Zr3GeSn2 [P3m1] was studied in HSE06 (remark: without LO-TO splitting), where its highest-frequency Γ mode without LO–TO splitting equals 235 1/cm.
Within HSE06, Sr2AuN [R3m] is found to have a calculated bandgap of 1.25 eV.